Simulation summary

## Cu2GaAlO4 in P-3m1
r2SCAN results
remark: doubtful: two programs disagree under PBEsol
hole effective mass (harmonic mean over directions): 4.147 m₀

## Sc4TiMnCu6 in P-3m1
r2SCAN results
magnetization M: 0.4 Bohr magnetons per atom